First-principles data

PBEsol ΔSCF on r²SCAN+rVV10 geometries predicts that an O atom (bonded to C and Ir; one of 3 alike) of intact adsorbed Ir(acac)3 on pristine Ir(111) (adsorbate coverage of 0.63 per nm²) (remark: not checked against measurements; a charge-transfer final state, so the main line may lie higher) has a core-level O 1s binding-energy shift (relative to O bonded to C and Ir in gaseous Ir(acac)3, after adding the adsorbate-free surface's work function) of 0.58 eV.
r²SCAN ΔSCF gives an O atom (neighbours Zn at 1.86 Å (which has 3 O), In at 2.07 Å (4 O), In at 2.11 Å (5 O); 2.5 Å from the defect) at an O vacancy holding one H (charge +1; as H on metal; the missing O was bonded to 3 In and 1 Ga; nearest metals Ga at 1.7 Å, In at 2.4 Å, In at 2.4 Å, In at 2.8 Å and Zn at 3.5 Å) in non-crystalline In–Ga–Zn oxide with [In]:[Ga]:[Zn] = 5:1:6 (remark: not checked against measurements; a learned potential made the glass; without the cell's charged background, about 0.2 eV higher per unit of positive charge) a ΔE_B(O 1s) with respect to the pristine-film O average of 0.11 eV.
r²SCAN ΔSCF on HSE06 geometries predicts that an O atom (bonded to 2 Si at 1.59 to 1.60 Å with an angle of 139°; 4.8 Å from the defect's centre; 3.5 Å into the amorphous SiO2 from the interface at the C face (000-1) of 4H-SiC) at an O vacancy (charge 0; 4.3 Å into the amorphous SiO2 from the interface at the C face (000-1) of 4H-SiC) in a stack of SiO2/4H-SiC structure (polar faces) after nitridation (remark: atoms' shifts narrowly missed their lab check; one small model of the interface) has a defect-induced shift in the O 1s binding energy of the same atom of -0.01 eV.
r²SCAN ΔSCF gives Li on Be's site next to a vacancy of O in wurtzite BeO [P63mc] (charge -1, atom: O with 3 Be at 1.58 Å and 1 Li at 1.83 Å, 1.8 Å from the defect) (remark: such values missed their lab check) an O 1s core-level shift relative to the perfect crystal of -1.52 eV, an initial-state O 1s binding-energy shift with respect to the pristine crystal of -1.58 eV and a final-state contribution to the O 1s core-level shift relative to the perfect crystal of 0.06 eV.
r²SCAN ΔSCF on r²SCAN+rVV10 geometries gives an O atom (in C3H9O5Si; bonded to O and Si) of the adsorbed product of the step O-SiMe(OMe)2* + O3 → O-Si(OMe)2(OOOMe)* (earlier: SiMe(OMe)3 binds at O-H and loses OMe as MeOH) on SiO2(101) (α-cristobalite, single SiOH: 4.9 nm⁻²) (adsorbate coverage of 0.61 per nm²) (remark: not checked against measurements; the product may have lower forms; less sure, as electrons probably drifted into a level that the hole pulls down) an O 1s binding energy shift relative to O bonded to O in gas-phase O3 of -3.35 eV and a final-state effect on the oxygen 1s core-level shift from oxygen bonded to another O atom in an isolated O3 molecule of -1.90 eV.
PBEsol ΔSCF on r²SCAN geometries gives the Si–Y complex (SiGe–YGe) in alpha-quartz GeO2 [P3_121] (charge -1, atom: O with 1 Si at 1.58 Å and 1 Y at 2.10 Å, 1.6 Å from the defect) (remark: such values missed their lab check) an O 1s core-level shift relative to the perfect crystal of -2.13 eV.
HSE06 ΔSCF on r²SCAN+rVV10 geometries predicts that an O atom (in C5H7O2; bonded to C, and to Y of the surface) of reacted acetylacetone (enol) (split into C5H7O2 (on Y) and H (on O)) on bare bixbyite Y2O3(111) (coverage 0.52 per nm²) (remark: not checked against measurements; other products may be lower) has an O 1s XPS chemical shift from O bound to C in gas-phase acetylacetone (Hacac) of -0.62 eV.
r²SCAN ΔSCF predicts that an O atom (neighbours In at 2.09 Å (which has 4 O), In at 2.17 Å (6 O), In at 2.19 Å (5 O), In at 2.27 Å (6 O)) in amorphous In-Ga-Zn oxide (In:Ga:Zn = 4:1:1) (defect-free, quenched sample 7) (remark: not checked against measurements; a learned potential made the glass) has a ΔE_B(O 1s) with respect to the pristine-film O average of 0.40 eV.
r²SCAN ΔSCF gives an O atom (neighbours Ga at 1.81 Å (which has 4 O), Ga at 1.90 Å (3 O), Zn at 1.90 Å (4 O); 2.82 Å from the defect) at an O vacancy holding one H (charge -1; as H on metal; the missing O was bonded to 2 Ga and 1 Zn; nearest metals Ga at 1.6 Å, Zn at 1.8 Å, Ga at 3.1 Å, Zn at 3.4 Å and Ga at 3.5 Å) in non-crystalline Ga-Zn oxide of metal composition Ga:Zn = 2:1 (remark: not checked against measurements; a learned potential made the glass; metals trap two of the electrons; without the cell's charged background, about 0.2 eV higher per unit of positive charge) a ΔE_B(O 1s) with respect to the pristine-film O average of -0.64 eV.
HSE06 ΔSCF gives an O atom (bonded to 2 Si at 1.62 to 1.68 Å with an angle of 129°; 2.1 Å from the defect's centre; 5.3 Å into the amorphous Si4O5N2 from the other interface) at a Si dangling bond (backed by two N and one O) with added Cl (charge 0; 4.2 Å into the amorphous Si4O5N2 from the interface) in a stack of Si4O5N2 on Si(001) (remark: atoms' shifts narrowly missed their lab check; one small model of the interface) a defect-induced shift in the O 1s binding energy of the same atom of 0.27 eV.
r²SCAN ΔSCF gives an O atom (neighbours Zn at 1.96 Å (which has 4 O), Zn at 2.01 Å (4 O), Zn at 2.09 Å (3 O), In at 2.11 Å (5 O); 2.73 Å from the defect) at an O vacancy holding one H (charge -1; as H on metal; the missing O was bonded to 2 In and 2 Zn; nearest metals Zn at 1.8 Å, In at 1.8 Å, Zn at 2.3 Å, In at 2.3 Å and Zn at 3.3 Å) in amorphous In-Zn oxide (In:Zn = 2:1) (remark: not checked against measurements; a learned potential made the glass; the structure isn't a minimum in HSE06; it may ionize in a larger cell; metals trap two of the electrons, and in HSE06 such forms are almost never as stable as charge +1; without the cell's charged background, about 0.2 eV higher per unit of positive charge) a ΔE_B(O 1s) with respect to the pristine-film O average of 0.08 eV.
r²SCAN ΔSCF on HSE06 geometries gives an O atom (bonded to 3 Al at 1.79 to 1.85 Å; 2.6 Å from the defect's centre; 1.1 Å into the amorphous Al2O3 from the interface at the N face (000-1) of GaN) at an N vacancy (charge +1; 0.9 Å into the GaN from the interface at the N face (000-1) of GaN) in a stack of Al2O3/GaN(0001) stack (remark: atoms' shifts narrowly missed their lab check; one small model of the interface; the glass has partly ordered) a defect-induced shift in the O 1s binding energy of the same atom of 0.86 eV.
PBEsol ΔSCF on r²SCAN+rVV10 geometries predicts that an O atom (bonded to H and C, and to La of the surface; donating an H bond to O) of intact adsorbed hexafluoroacetylacetone (enol) on clean h-La2O3(0001) surface (adsorbate coverage of 0.83 per nm²) (remark: not checked against measurements; a little less sure, as it converged slowly) has an O 1s binding energy shift referenced to the O bonded to H and C in gas-phase Hhfac of -3.08 eV.
HSE06 ΔSCF on r²SCAN geometries predicts that an O atom (of a hydroxyl; neighbours Ga at 1.97 Å (which has 5 O), In at 2.22 Å (6 O), In at 2.36 Å (6 O); H at 1.007 Å; 1.01 Å from the defect) at interstitial H (charge -1; as a hydroxyl; nearest metals Ga at 2.4 Å, In at 2.7 Å, Ga at 2.8 Å, Ga at 3.0 Å and Ga at 3.0 Å) in non-crystalline In–Ga–Zn oxide with [In]:[Ga]:[Zn] = 3:2:1 (remark: a learned potential made the glass; metals trap two of the electrons, and in HSE06 such forms are almost never as stable as charge +1; without the cell's charged background, about 0.2 eV higher per unit of positive charge) has a ΔE_B(O 1s) with respect to the pristine-film O average of 1.02 eV.
r²SCAN ΔSCF on r²SCAN+rVV10 geometries gives an O atom (bonded to C, and to Zn of the surface; accepting an H bond from O) of intact adsorbed acetylacetone (enol) on fluorinated wurtzite ZnO(10-10) with 11.9 F per nm² (adsorbate coverage of 0.75 per nm²) (remark: not checked against measurements; the surface is metastable, as it has a lower form; at best metastable, as a reacted form is lower; a bond of the surface opens) an O 1s XPS chemical shift from O bound to C in gas-phase acetylacetone (Hacac) of 1.63 eV, an initial-state part of the O 1s shift (relative to O bonded to C in gaseous Hacac) of 2.74 eV and a final-state shift ΔE_f of the O 1s level relative to O bonded to C in gaseous 2,4-pentanedione of -1.11 eV.
HSE06 ΔSCF on r²SCAN geometries predicts that the O atom (of those within 4 Å) whose 1s level changes most at an O vacancy (charge +2) in amorphous In-Ga oxide (In:Ga = 1:5) (remark: not checked against measurements; a learned potential made the glass; without the cell's charged background, about 0.2 eV higher per unit of positive charge; some sites aren't minima in HSE06; most sites include a lasting rearrangement of the glass) has a mean shift in O 1s core-electron binding energy (ΔCEBE) across 38 sites, measured from the oxygen average in the defect-free film of 0.43 eV, an O 1s core-level binding energy shift relative to the O average in the defect-free film (minimum over 38 sites) of -1.12 eV, a ΔBE(O 1s) relative to the O mean in the defect-free film (max of 38 sites) of 1.36 eV, a site-averaged O 1s CLS in 2-fold gallium coordination (4 sites, site BE minus mean O BE in the defect-free film) of -0.89 eV, a site-averaged O 1s CLS in 3-fold gallium coordination (20 sites, site BE minus mean O BE in the defect-free film) of 0.79 eV and an O 1s XPS binding energy shift from the oxygen average of the defect-free film, mean of the 4 sites coordinated to 2 In and 2 Ga of 0.71 eV.
r²SCAN ΔSCF on r²SCAN+rVV10 geometries predicts that an O atom (bonded to C, and to Pd of the surface) of intact adsorbed HCOOH on bare Pd(111) (coverage 0.95 per nm²) (remark: not checked against measurements) has an O 1s binding energy shift relative to O bonded to C in gas-phase HCOOH (work function of the adsorbate-free surface added) of -1.65 eV, an O 1s BE shift, initial-state part (adsorbate-free surface WF added, reference: O bonded to C in gas-phase HCOOH) of 1.64 eV and an electronic relaxation part of the work-function-corrected oxygen 1s XPS shift vs. O attached to C in HCOOH vapour (Φ of the adsorbate-free surface added) of -3.29 eV.
LAK ΔSCF on r²SCAN geometries gives the O atom (of those within 4 Å) whose 1s level changes most at interstitial H (charge -1) in non-crystalline In–Ga–Zn oxide with [In]:[Ga]:[Zn] = 1:2:1 (remark: not checked against measurements; a learned potential made the glass; without the cell's charged background, about 0.2 eV higher per unit of positive charge; most sites include a lasting rearrangement of the glass; most sites probably have a lower form) an avg. ΔBE(O 1s) (3 sites bonded to 1 In + 1 Ga + 1 Zn, vs. mean O BE of the defect-free film) of -0.32 eV.
r²SCAN ΔSCF on r²SCAN+rVV10 geometries predicts that an O atom (in a molecule with no bond to the surface; bonded to C; one of 6 alike) of intact adsorbed Mo(CO)6 on amorphous HfO2 with 6.7 OH groups/nm² (adsorbate coverage of 0.84 per nm²) (remark: not checked against measurements; one small patch, and a learned potential made the glass) has a ΔE_B(O 1s) vs. O bonded to C in gas-phase molybdenum hexacarbonyl of -1.00 eV, an initial-state part of the O 1s shift (relative to O bonded to C in gaseous hexacarbonylmolybdenum) of 0.04 eV and a final-state (screening) part of the O 1s shift (relative to O bonded to C in gaseous hexacarbonylmolybdenum) of -1.04 eV.
r²SCAN ΔSCF on r²SCAN+rVV10 geometries gives an O atom (in C9H21O3Ti; bonded to C and Ti; one of 3 alike) of the adsorbed product of the step O-H* + Ti(OiPr)4 → O-Ti(OiPr)3* + iPrOH on Ge(100)-(2×1), with one OH and one H on each dimer, and every OH on the same side of the row (coverage 0.78 per nm²) (remark: not checked against measurements; the product may have lower forms) an O 1s CLS relative to the O bonded to C and Ti in gas-phase titanium(IV) isopropoxide, Ti(OiPr)4 of -0.48 eV, an initial-state part of the O 1s shift (relative to O bonded to C and Ti in gaseous Ti(OiPr)4) of 0.78 eV and a final-state (screening) part of the O 1s shift (relative to O bonded to C and Ti in gaseous Ti(OiPr)4) of -1.26 eV.
r²SCAN ΔSCF gives an O atom (bonded to 3 Hf at 2.02 to 2.20 Å; 2.4 Å from the defect's centre; 3.2 Å into the monoclinic HfO2(001) from the electrode's outer plane) at an O vacancy (0.9 Å outside the electrode's outer plane) in a stack of monoclinic HfO2(001) between TiN(111) electrodes (remark: atoms' shifts narrowly missed their lab check; one small model of the interface) a defect-induced shift in the O 1s binding energy of the same atom of 0.10 eV.
HSE06 ΔSCF gives an O atom (bonded to 3 Al at 1.76 to 1.84 Å; 2.2 Å from the defect's centre; 2.8 Å into the amorphous Al2O3 from the interface) at an O vacancy (charge +2; 4.4 Å into the amorphous Al2O3 from the interface) in a stack of amorphous Al2O3 on the (-201) surface of β-Ga2O3 (remark: atoms' shifts narrowly missed their lab check; one small model of the interface; the glass has partly ordered) a defect-induced shift in the O 1s binding energy of the same atom of 2.35 eV.
LAK ΔSCF on r²SCAN geometries predicts that an O atom (of a hydroxyl; neighbours Zn at 2.13 Å (which has 5 O), In at 2.21 Å (6 O), Zn at 2.21 Å (5 O); H at 0.965 Å; 0.96 Å from the defect) at interstitial H (charge -1; as a hydroxyl; nearest metals In at 2.7 Å, Zn at 2.7 Å, Zn at 2.7 Å, Ga at 2.9 Å and Zn at 3.0 Å) in amorphous In-Ga-Zn oxide (In:Ga:Zn = 2:1:2) (remark: a learned potential made the glass; metals trap two of the electrons, and in HSE06 such forms are almost never as stable as charge +1; includes a lasting rearrangement of the glass; without the cell's charged background, about 0.2 eV higher per unit of positive charge) has a ΔE_B(O 1s) with respect to the pristine-film O average of 1.22 eV.
r²SCAN ΔSCF on HSE06 geometries gives an O atom (bonded to 1 H at 0.96 Å, 1 Ga at 2.05 Å and 1 In at 2.07 Å; bonded to the added H; 0.9 Å into the amorphous InGaZnO4 from the interface) at interstitial H (charge +1; 0.6 Å into the amorphous InGaZnO4 from the interface) in a stack of amorphous InGaZnO4 capped with amorphous SiO2 (model no. 2) (remark: atoms' shifts narrowly missed their lab check; one small model of the interface; atoms move off their sites) an O 1s chemical shift from the average binding energy in the bulk-like region of the amorphous InGaZnO4 in the absence of the defect of 1.75 eV.
PBEsol ΔSCF on r²SCAN+rVV10 geometries gives an O atom (bonded to H and C, and to Ga of the surface) of intact adsorbed iPrOH on clean (110) surface of GaAs (adsorbate coverage of 0.74 per nm²) (remark: not checked against measurements) a core-level O 1s binding-energy shift relative to O bonded to H and C in gaseous iPrOH of -0.37 eV.
r²SCAN ΔSCF gives the O atom (of those within 4 Å) whose 1s level changes most at an O vacancy holding one H (charge +1) in non-crystalline In-Ga oxide of metal composition In:Ga = 1:1 (remark: not checked against measurements; a learned potential made the glass; without the cell's charged background, about 0.2 eV higher per unit of positive charge; some sites aren't minima in HSE06; some sites include a lasting rearrangement of the glass) an O 1s XPS binding energy shift from the oxygen average of the defect-free film, mean of the 3 sites coordinated to 3 In and 1 Ga of 0.44 eV, a site-averaged O 1s CLS in 4-fold indium coordination (4 sites, site BE minus mean O BE in the defect-free film) of 0.02 eV and an O 1s XPS binding energy shift from the oxygen average of the defect-free film, mean of the 3 sites coordinated to 1 In and 2 Ga of 0.05 eV.
PBEsol ΔSCF on r²SCAN geometries predicts that an O atom (bonded to 4 Hf at 2.08 to 2.30 Å; 3.8 Å from the defect's centre; 4.1 Å into the monoclinic HfO2(010) from the electrode's outer plane) at interstitial N (1.2 Å outside the electrode's outer plane) in a stack of monoclinic HfO2(010) between Pt(111) electrodes (remark: atoms' shifts narrowly missed their lab check; one small model of the interface) has a defect-induced shift in the O 1s binding energy of the same atom of 0.05 eV, an initial-state contribution to the O 1s core-level shift relative to the same atom without the defect of 0.07 eV and a screening part of the defect-induced O 1s core-level shift (same atom, with vs. without the defect) of -0.02 eV.
PBEsol ΔSCF on HSE06 geometries predicts that an O atom (bonded to 2 Si at 1.57 to 1.59 Å with an angle of 161°; 2.3 Å from the defect's centre; 0.2 Å into the amorphous HfO2 from the SiO2/HfO2 interface nearest the channel's lower face) at interstitial H (charge -1; 0.3 Å into the amorphous HfO2 from the SiO2/HfO2 interface nearest the channel's lower face) in a stack of HfO2 on SiO2/Si(110) (remark: atoms' shifts narrowly missed their lab check; one small model of the interface; includes this model's interface dipole) has an O 1s XPS chemical shift from the mean line inside the amorphous SiO2 on the top face of the channel in the defect-free stack of -0.83 eV, an initial-state part of the O 1s shift relative to the mean line inside the amorphous SiO2 on the channel's upper face without the defect of -1.03 eV and a final-state contribution to the O 1s core-level shift, referenced to the mean line in the defect-free amorphous SiO2 on the channel's upper face of 0.20 eV.
PBEsol ΔSCF on HSE06 geometries predicts that an O atom (bonded to 1 Ga at 1.97 Å, 1 Zn at 2.09 Å and 2 In at 2.11 to 2.45 Å; 1.2 Å from the defect's centre; 6.8 Å into the amorphous InGaZnO4 from the other interface) at an O vacancy (charge +2; 6.4 Å into the amorphous InGaZnO4 from the interface) in a stack of amorphous Al2O3 on amorphous InGaZnO4 (remark: atoms' shifts narrowly missed their lab check; one small model of the interface; includes a wider rearrangement of the stack; atoms move off their sites; the defect has rebonded away from its first site) has a defect-induced shift in the O 1s binding energy of the same atom of 1.04 eV, an initial-state contribution to the O 1s core-level shift relative to the same atom without the defect of 1.24 eV and a screening part of the defect-induced O 1s core-level shift (same atom, with vs. without the defect) of -0.20 eV.
HSE06 ΔSCF on r²SCAN geometries predicts that the Ca–Si complex (CaZr–SiZr) in m-ZrO2 (charge -2, atom: O with 1 Si at 1.62 Å, 1 Zr at 2.02 Å and 1 Ca at 2.32 Å, 1.6 Å from the defect) (remark: such values missed their lab check) has an O 1s BE shift referenced to the same crystallographic site in the pristine host of 0.27 eV and an O 1s core-level shift with respect to the site-averaged pristine bulk value of 0.02 eV.
PBEsol ΔSCF on r²SCAN+rVV10 geometries predicts that an O atom (bonded to C and Hf; accepting an H bond from N; one of 4 alike) of intact adsorbed Hf(OMe)4 on amorphous Si2N2O with 1.7 NH2, 3.4 OH and 3.4 NH per nm² (coverage 0.85 per nm²) (remark: not checked against measurements; one small patch, and a learned potential made the glass; the surface is metastable, as it has a lower form) has an O 1s binding energy shift relative to O bonded to C and Hf in gas-phase Hf(OMe)4 of -0.67 eV.
r²SCAN ΔSCF predicts that the Cl–O complex (Cl_C–O_i) in 4H-SiC (4H polytype, charge -1, on the C site with 4 Si at 1.89 Å, atom: O with 3 Si at 1.69 to 1.95 Å, part of the defect) (remark: such values missed their lab check) has an O 1s core-level binding energy shift relative to substitutional O on the C site in charge state +2 of -3.83 eV, an initial-state contribution to the O 1s core-level shift relative to substitutional O on the C site in charge state +2 of -4.54 eV and a core-hole screening contribution to the O 1s binding-energy shift with respect to substitutional O_C with charge +2 of 0.71 eV.